Calculated properties

Formula  Symmetry  Case  Functional  Result  measured
Sr5Bi2Te2  No. 4  -  r²SCAN+rVV10  magnetization M 0.00 μ_B/atom  -
KFe12Ge6  P-62m  -  r²SCAN  largest site-resolved magnetic moment 2.69 Bohr magnetons; spontaneous magnetization 1.22 T; modulus of the electron spin polarization P(E_F) 32 %; energy of the lowest non-ferromagnetic order relative to the ferromagnetic state 15.6 meV per magnetic atom  -
Zr37N38(02-21) slab  No. 148  -  r²SCAN  E_surf 2.42 J m-2  -
Ga2AlIrO6  No. 11  carriers: electrons  HSE06  smallest HSE06 direct gap between the first and second conduction bands near the band edge (up to 5 eV) 0.76 eV  -
scheelite-type LiLuF4  -  -  r²SCAN  bulk modulus B 93 GPa  bulk modulus = 85 GPa (scheelite, 298 K, Birch-Murnaghan fit, synchrotron powder XRD)
Hf4Zr2Sn3N4  No. 156  -  r²SCAN  crystallographic density D_x 10.46 g/cc; decomposition energy (negative if stable) 93 meV atom⁻¹; E_coh per atom 6.34 eV/atom; total density of states (TDOS) at E_F 0.25 per eV per atom  -
Cr4Sb2O9  No. 15  -  r²SCAN+U  crystallographic density D_x 5.50 g/cc; decomposition energy (negative if stable) 36 meV atom⁻¹  -
Sr15B4N14  No. 75  -  r²SCAN  calculated band gap 0.21 eV  -
Mn3Co4Si  I4/mmm  -  r²SCAN, from the Fermi surface  average Drude plasma frequency 2.83 eV  -
Hf6NbN8  No. 225  -  PBEsol  magnetization M 0.00 μ_B/atom  -
TiSi2AsPS2  Pnma  -  r²SCAN  bulk modulus B 30 GPa  -
Ac2MgSiO6  No. 225  -  r²SCAN  calculated band gap 4.68 eV  -
ZnSnN2  No. 26  -  r²SCAN  bulk modulus B 153 GPa  -
Zn2MnTe3  No. 36  -  HSE06  calculated minimum direct band gap 2.63 eV; calculated band gap with SOC 2.48 eV  -
Sn2ClF5  P1  -  optB86b-vdW  crystallographic density D_x 4.40 g/cc; decomposition energy (negative if stable) 13 meV atom⁻¹  -
AcAsS  No. 11  -  r²SCAN+rVV10  magnetization M 0.00 μ_B/atom  -